Simulation summary

compound; space group; system; method; result
ordered AlP0.25As0.75; #25; (001) biaxial strain, ε = +1%; PBEsol; "maximum first-shell bond length around arsenic 2.474 Å; lattice strain Δd/d0 of the (001) planes -1.033 %"
Ba4MgZnAs4; I222; -2.25% biaxial strain in the (001) plane; PBE; "maximum first-shell bond length around arsenic 2.668 Å; lattice strain Δd/d0 of the (001) planes 1.562 %"
ordered In0.5Al0.5P0.5As0.5; #25; under uniaxial strain of +0.5% in the [001] direction; PBEsol; "maximum first-shell bond length around arsenic 2.602 Å; mean lateral strain ε_lat -0.170 %"
ordered NbAs0.5P0.5; #44; under uniaxial strain of +1.5% in the [001] direction; PBEsol; "maximum first-shell bond length around arsenic 2.612 Å; mean lateral strain ε_lat -0.397 %"
In3P2As; #25; (001) biaxial strain, ε = +1%; r2SCAN; "maximum first-shell bond length around arsenic 2.640 Å; lattice strain Δd/d0 of the (001) planes -1.112 %"
Al2In2BAs5; #8; (001) biaxial strain, ε = -1%; PBEsol; "maximum first-shell bond length around arsenic 2.628 Å; lattice strain Δd/d0 of the (001) planes 0.889 %"
In4NAs3; #25; (010) biaxial strain, ε = +2%; LDA; "maximum first-shell bond length around arsenic 2.660 Å; lattice strain Δd/d0 of the (010) planes -1.321 %"
PtCuAsS2; Cmc21; +2.4% uniaxial strain along [010]; r2SCAN; "maximum first-shell bond length around arsenic 2.461 Å; mean lateral strain ε_lat -0.729 %"